Computed values

Mo (110), bare, reaction MoOCl4 → MoCl4* + O* at a full inhibitor layer of aniline (bound by aniline → C6H6N* + ½ H2; 2.6 per nm²), 1.54 nm² cell, gas at 10 Pa / transition-state theory on r2SCAN+rVV10 (remark: not checked against measurements; each molecule is taken to wait as the bound ion; from a constrained structure, not a true saddle; the adsorbed precursor is ionized, so this holds only at about one per cell; the product can fall back, so it assumes a further step that takes 1 s; with estimated vibrations) / log10(net TOF / s⁻¹) at 250 °C, without competing reactions -2.0 / log10(net TOF / s⁻¹) at 400 °C, without competing reactions -1.6 / log10(net TOF / s⁻¹) at 550 °C, without competing reactions -1.5
clean (100) surface of TiN, reaction MoO2Br2 → MoO2Br* + Br* at a full inhibitor layer of butanethiol (bound by BuSH → C4H9S* + ½ H2; 5.6 per nm²), less one molecule per cell,, 1.78 nm² cell, gas at 10 Pa / transition-state theory on optB88-vdW//r2SCAN+rVV10 (remark: not checked against measurements; from a constrained structure, not a true saddle; its electronic state is in doubt; other bonds change too; the inhibitors move aside, over an unknown barrier; the reference layer relaxed to a lower form; the top may be a constrained point on the way into the layer; with estimated vibrations) / log10(net TOF / s⁻¹) at 250 °C, without competing reactions -1.8 / log10(net TOF / s⁻¹) at 400 °C, without competing reactions -1.6 / log10(net TOF / s⁻¹) at 550 °C, without competing reactions -2.0
non-crystalline SiO2 with 4.1 surface OH groups per square nanometer, reaction Ru(chd)(CO)3 → Ru(chd)(CO)2* + CO (Ru(chd)(CO)3 = tricarbonyl(1,3-cyclohexadiene)ruthenium) at a full inhibitor layer of butylphosphonic acid (bound by BuPO3H2 + OH* → PC4H10O3* + H2O; 3.4 per nm²), less one molecule per cell,, 1.45 nm² cell, gas at 10 Pa / transition-state theory on r2SCAN+rVV10 (remark: not checked against measurements; from a constrained structure, not a true saddle; one patch of a glass that a learned potential made; the slab has a lower form; with estimated vibrations) / log10(net TOF / s⁻¹) at 150 °C, without competing reactions -17.5 / log10(net TOF / s⁻¹) at 250 °C, without competing reactions -14.2 / log10(net TOF / s⁻¹) at 350 °C, without competing reactions -12.0
amorphous WO3 with 4.1 OH/nm² (model of the native oxide on W), reaction Ru(dmbd)(CO)3 → Ru(dmbd)(CO)2* + CO (Ru(dmbd)(CO)3 = tricarbonyl(2,3-dimethylbutadiene)ruthenium), 1.46 nm² cell, gas at 10 Pa / transition-state theory on rev-vdW-DF2//r2SCAN+rVV10 (remark: this method missed its lab check on sticking probabilities; a lower path may exist; one patch of a glass that a learned potential made) / log10(net TOF / s⁻¹) at 150 °C, without competing reactions -12.7 / log10(net TOF / s⁻¹) at 250 °C, without competing reactions -10.5 / log10(net TOF / s⁻¹) at 350 °C, without competing reactions -8.9 / log10(net TOF / s⁻¹) at 450 °C, without competing reactions -7.8
non-crystalline Al2O3 with 7.2 surface OH groups per square nanometer, reaction O-H* + MoO2Cl2 → O-MoO2Cl* + HCl at a full inhibitor layer of (diethylamino)trimethylsilane (bound by SiMe3(NEt2) + H* → SiC3H9* + C4H11N; 2.7 per nm²), 1.11 nm² cell, gas at 10 Pa / transition-state theory on r2SCAN+rVV10 (remark: not checked against measurements; one patch of a glass that a learned potential made; the slab has a lower form; with estimated vibrations) / log10(net TOF / s⁻¹) at 250 °C, without competing reactions -2.0 / log10(net TOF / s⁻¹) at 400 °C, without competing reactions -1.8 / log10(net TOF / s⁻¹) at 550 °C, without competing reactions -1.7
β-Si3N4(0001) surface with OH and NH densities of 6.0 and 6.0 nm⁻², respectively, reaction [C4H12NSi]* + Ru(tmm)(CO)3 → [C4H12NSi]Ru(tmm)(CO)2* + CO (Ru(tmm)(CO)3 = tricarbonyl(trimethylenemethane)ruthenium) at a full inhibitor layer of bis(dimethylamino)dimethylsilane (bound by SiMe2(NMe2)2 + H* → SiC4H12N* + C2H7N; 2.0 per nm²), less one molecule per cell,, 1.50 nm² cell, gas at 10 Pa / transition-state theory on ωB97M-V//r2SCAN+rVV10 (remark: not checked against measurements; an unconfirmed saddle; the slab has a lower form; with estimated vibrations) / log10(net TOF / s⁻¹) at 150 °C, without competing reactions -21.0 / log10(net TOF / s⁻¹) at 250 °C, without competing reactions -17.2 / log10(net TOF / s⁻¹) at 350 °C, without competing reactions -14.6
Ru (0001), bare, reaction Ru(EtCp)2 → C14H17Ru* + H* (by C-H scission; Ru(EtCp)2 = bis(ethylcyclopentadienyl)ruthenium) at a full inhibitor layer of butylamine (bound by BuNH2 → C4H10N* + ½ H2; 2.5 per nm²), less one molecule per cell,, 1.57 nm² cell, gas at 10 Pa / transition-state theory on optB88-vdW//r2SCAN+rVV10 (remark: not checked against measurements; a higher saddle may lie on the way; an unconfirmed saddle; the inhibitors move aside, over an unknown barrier; with estimated vibrations) / log10(net TOF / s⁻¹) at 150 °C, without competing reactions 4.2 / log10(net TOF / s⁻¹) at 250 °C, without competing reactions 4.1 / log10(net TOF / s⁻¹) at 350 °C, without competing reactions 4.1
amorphous MoO3 slab with a surface OH density of 4.1 per nm², modeling the native oxide on molybdenum, reaction O-H* + HfCp(OMe)3 → O-Hf(C5H5)(OMe)2* + MeOH (HfCp(OMe)3 = (cyclopentadienyl)trimethoxohafnium), 1.46 nm² cell, gas at 10 Pa / transition-state theory on rev-vdW-DF2//r2SCAN+rVV10 (remark: this method missed its lab check on sticking probabilities; an upper limit; from a constrained structure, not a true saddle; includes a rearrangement of the surface; one patch of a glass that a learned potential made; with estimated vibrations) / log10(net TOF / s⁻¹) at 150 °C, without competing reactions 3.9 / log10(net TOF / s⁻¹) at 250 °C, without competing reactions 3.3 / log10(net TOF / s⁻¹) at 350 °C, without competing reactions 2.0 / log10(net TOF / s⁻¹) at 450 °C, without competing reactions 1.1
Cu (111), bare, reaction HfCl4 → HfCl3* + Cl* at a full inhibitor layer of benzotriazole (bound by benzotriazole → C6H4N3* + ½ H2; 4.7 per nm²), 1.48 nm² cell, gas at 10 Pa / transition-state theory on optB88-vdW//r2SCAN+rVV10 (remark: not checked against measurements; from a constrained structure, not a true saddle; the product can fall back, so it assumes a further step that takes 1 s; with estimated vibrations) / log10(net TOF / s⁻¹) at 150 °C, without competing reactions -39.1 / log10(net TOF / s⁻¹) at 250 °C, without competing reactions -33.9 / log10(net TOF / s⁻¹) at 350 °C, without competing reactions -30.4
non-crystalline HfO2 with 6.7 surface OH groups per square nanometer, reaction O-H* + Hf(NEtMe)4 → O-Hf(NEtMe)3* + HNEtMe (Hf(NEtMe)4 = tetrakis(ethylmethylamido)hafnium) at a full inhibitor layer of bis(dimethylamino)dimethylsilane (bound by SiMe2(NMe2)2 + H* → SiC4H12N* + C2H7N; 1.7 per nm²), 1.19 nm² cell, gas at 10 Pa / transition-state theory on r2SCAN+rVV10 (remark: not checked against measurements; a surface atom is drawn up, over an unknown barrier; an unconfirmed saddle; one patch of a glass that a learned potential made; with estimated vibrations) / log10(net TOF / s⁻¹) at 150 °C, without competing reactions -15.2 / log10(net TOF / s⁻¹) at 250 °C, without competing reactions -13.4 / log10(net TOF / s⁻¹) at 350 °C, without competing reactions -12.1
W (110), bare, reaction Mo(NtBu)2(NMe2)2 → Mo(NtBu)2(NMe2)* + NMe2* (Mo(NtBu)2(NMe2)2 = bis(tert-butylimido)bis(dimethylamido)molybdenum) at a full inhibitor layer of butanal (bound by butanal → C4H7O* + ½ H2; 4.0 per nm²), 1.48 nm² cell, gas at 10 Pa / transition-state theory on optB88-vdW//r2SCAN+rVV10 (remark: not checked against measurements; a structure isn't fully relaxed; from a constrained structure, not a true saddle; the final products' energy is unknown; the inhibitors move aside, over an unknown barrier; with estimated vibrations) / log10(net TOF / s⁻¹) at 150 °C, without competing reactions -52.3 / log10(net TOF / s⁻¹) at 250 °C, without competing reactions -43.6 / log10(net TOF / s⁻¹) at 350 °C, without competing reactions -37.6
Cu2O(100) slab with 5.6 bridge-bonded OH per nm² (native Cu oxide model), reaction C3H9OSi* + H2O → C3H10OSi + OH* at a full inhibitor layer of (dimethylamino)trimethylsilane (bound by SiMe3(NMe2) + H* → SiC3H9* + C2H7N; 2.8 per nm²), 1.43 nm² cell, gas at 10 Pa / transition-state theory on r2SCAN+rVV10 (remark: this method missed its lab check on layers' densities and losses; no saddle was found) / log10(net TOF / s⁻¹) at 150 °C, without competing reactions -2.7 / log10(net TOF / s⁻¹) at 250 °C, without competing reactions -1.8 / log10(net TOF / s⁻¹) at 350 °C, without competing reactions -1.2 / log10(net TOF / s⁻¹) at 450 °C, without competing reactions -0.7